First-principles data

TlBiSeTe in R3m, neutral Bi vacancy, 28-atom cell, from the pure elements by DFT-LDA -> formation energy E_f 2.44 eV
In3AlGa2P3As3 in P31m, neutral In-on-P antisite, 36-atom cell by DFT (PBE) -> mean outward relaxation of the nearest neighbours around the defect 0.172 angstrom, largest displacement of a host atom 0.254 angstrom
TiGeSi(001) surface in C2/c, 10.8 Å thick layer by vdW-DF2 (remark: doubtful: it includes the strain energy of another functional's geometry) -> surface energy γ 1.14 J/m^2
TiNiSi2 in P4/mmm by DFT (PBEsol) -> formation energy per atom -0.60 eV/atom
ScGaO3(11-20) surface in R-3, 5.2 Å thick layer by DFT (PBE) -> electron affinity (EA) 3.72 eV
ordered In0.25Ga0.75Se0.5S0.5 in P3m1 by PBE+D3(BJ) -> unit-cell parameter a 3.757 angstrom, lattice parameter c 15.80 angstrom
La4TeS3O4 in Cm by MACE-MPA-0 (machine-learned potential) -> S-wave velocity of the polycrystalline material 2.423 km s⁻¹, Debye temperature Θ_D from the average sound velocity 295.2 K
NiAl5 in C2/m, (100) surface, 20.0 Å film by DFT-LDA -> average DOS within approximately ±0.2 eV of the Fermi level 0.378 states/eV per atom
B4N3P in Cm, Si substituting for N (site 2 of 3), substituted fraction x = 1/15 by LAK -> average DOS within approximately ±0.4 eV of the Fermi level 0.067 states/eV per atom
AlIn5As6(010) surface in Cm, 12.8 Å thick layer by PET-OMAD-S (machine-learned potential) -> surface energy γ 0.52 J/m^2
ordered Hf0.75Zr0.25SSe in P3m1, 2D form, 2-layer-thick film by PBE+D3(BJ) -> orientationally averaged effective hole mass (harmonic average) 0.207 m0
TiNbO4(100) surface in I-4m2, 3.9 Å thick layer by WC -> E_vac − E_F 3.91 eV
ZrO2(100) surface in P42/nmc, 3.6 Å thick layer by DFT (PBEsol) (remark: doubtful: it includes the strain energy of another functional's geometry) -> surface energy γ 0.93 J/m^2 [measured: ZrO2 (tetragonal, P42/nmc): mean surface energy 0.9 J/m² (powder, nanostructure, surface enthalpy, nanocrystalline, area from XRD crystallite size, oxide melt solution calorimetry)]
wurtzite InSb(11-20) surface, 7.0 Å thick layer by DFT (PBEsol) -> surface energy γ 0.43 J/m^2
Si3N4, (0001)-oriented film, film thickness ~7 Å by HSE06@PBE -> electron affinity (EA) 3.41 eV
Cs2SnBrCl5(100) surface in I4mm, 3.7 Å thick layer by r2SCAN meta-GGA -> VBM depth below vacuum 7.15 eV
ordered Hf0.5Ti0.5Si(100) surface in Pmn21, 5.5 Å thick layer by DFT (PBE) -> average DOS within approximately ±0.2 eV of the Fermi level 0.518 states/eV per atom
akimotoite (MgSiO3) in R-3, (0001) surface, 18.3 Å film by RPBE+D3 (remark: doubtful: it includes the strain energy of another functional's geometry) -> surface energy γ 1.49 J/m^2
InGaSeTe in R3m, sheet, 1 layer by SCAN (remark: doubtful) -> electron affinity (EA) 4.63 eV
Te8I in P1, intermediate pair by DFT-LDA (remark: doubtful: it includes the strain energy of another functional's geometry) -> binding energy E_b of the defect pair (negative for attraction) -0.514 eV
KNaH2 in P4/mmm, (110) surface, 7.7 Å film by optB88-vdW -> surface energy γ 0.21 J/m^2
SnPbO2 in P4/nmm, 2D form, 4-layer-thick film by HSE06@PBE -> calculated bandgap 1.43 eV
ordered In0.375Al0.625N in Pm, Ge substituting for In (site 1 of 3), substituted fraction x = 1/6 by r2SCAN meta-GGA -> unit-cell parameter a 5.654 angstrom, b lattice parameter 3.241 angstrom, lattice parameter c 10.52 angstrom, average nearest-neighbor distance at the 4-coordinate dopant site 1.914 angstrom, atomic volume change ΔΩ/Ω_0 -1.394 %
PtPd2Ni3Si3(010) surface in Amm2, 21.0 Å thick layer by DFT (PBEsol) -> average nearest-neighbor distance 2.335 angstrom, film thickness (nucleus to nucleus) 19.62 angstrom, shortest interatomic distance d_min 2.269 angstrom